First-principles data

With DFT-r2SCAN, we obtain for the BaSnAs$_2$ (110) surface [No. 140] a surface energy of 0.5 J/m².